{"compound": "elementary step Si2H6_ad → 2 SiH3_ad on Ru(0001) with an O precoverage of 5.9 × 10¹⁴ atoms/cm²", "system": "cell cross-section 1.02 nm^2", "method": "RPBE//rev-vdW-DF2", "reverse reaction barrier with respect to separately adsorbed products [eV]": 0.67, "energy of the activated complex relative to the reactant in the gas phase [eV]": -2.00}
{"compound": "rhombohedral antimony telluride", "system": "O_Te defect, 6c site, 3 antimony neighbours, average distance 3.00 Å, chemical potentials fixed at the pure-element values", "method": "HSE06", "remark": "an unsure finite-size correction; a lower state may be missing; not checked against measurements", "E_form (EF at midgap) [eV]": -0.73, "q minimizing the formation energy E_f(q) at EF = Eg/2 above the VBM [e]": 0.00, "E_f(q = 0, EF = E_VBM) [eV]": -0.73}